Computed values

AlGaAg2Te4 (space group I-4), F-on-Te substitution; HSE06; transition level above valence band (+1/-1) 0.83 eV; transition level below conduction band (+1/-1) 0.81 eV